At the r2SCAN+rVV10 level, a slab model of the orthorhombic Pca21 Hf0.5Zr0.5O2 (101) surface (free-standing, 8 cation layers) (polar axis c, Hf and Zr in alternate planes, with 1 × (OH⁻ added on the positive face and H⁺ added on the negative face) per 37 Å² cell) (remark: not checked against measurements) shows a ⟨M–O⟩ bond length of 2-coordinated O at the negative polar (P⁻) termination of 1.98 Å, an average Bader charge of 2-fold cation-coordinated oxygen at the negatively polarized surface of -1.24 e, a ⟨M–O⟩ bond length of 3-coordinated O at the negative polar (P⁻) termination of 2.15 Å, an average Bader charge of 3-fold cation-coordinated oxygen at the negatively polarized surface of -1.32 e, a mean bond distance to the cations for 2-coordinate OH on the negatively polarised face of 2.23 Å and an average Bader charge of OH coordinated to 2 cations on the negatively polarized surface of -0.71 e.
According to r2SCAN+rVV10, a slab model of the orthorhombic Pca21 HfO2 (111) surface (free-standing, 5 cation layers) (polar axis c, with 1 × (O replaced by N on the positive face and H⁺ added on the negative face) per 45 Å² cell) (remark: not checked against measurements) has a ⟨M–O⟩ bond length of 2-coordinated O at the negative polar (P⁻) termination of 2.00 Å, an average Bader charge of 2-fold cation-coordinated oxygen at the negatively polarized surface of -1.28 e, a ⟨M–O⟩ bond length of 3-coordinated O at the negative polar (P⁻) termination of 2.14 Å, an average Bader charge of 3-fold cation-coordinated oxygen at the negatively polarized surface of -1.33 e, a ⟨M–O⟩ bond length of 4-coordinated O at the negative polar (P⁻) termination of 2.17 Å and an average Bader charge of 4-fold cation-coordinated oxygen at the negatively polarized surface of -1.33 e.
At the r2SCAN+rVV10 level, a free-standing (111) film of 6 cation layers cut from monoclinic (P21/c) ZrO2 (bare) (remark: not checked against measurements) shows a mean d(M–O_2c) at the surface of 2.01 Å, an average Bader charge on surface O atoms bonded to 2 cations of -1.26 e, a mean d(M–O_3c) at the surface of 2.16 Å, an average Bader charge on surface O atoms bonded to 3 cations of -1.34 e, a mean d(M–O_4c) at the surface of 2.22 Å and an average Bader charge on surface O atoms bonded to 4 cations of -1.35 e.
At the r2SCAN+rVV10 level, a freestanding anatase-phase (I41/amd) TiO2 nanosheet with (101) faces and 5 cation layers (bare) (remark: not checked against measurements) shows a mean d(M–O_2c) at the surface of 1.83 Å, an average Bader charge on surface O atoms bonded to 2 cations of -1.03 e, a mean d(M–O_3c) at the surface of 1.97 Å and an average Bader charge on surface O atoms bonded to 3 cations of -1.21 e.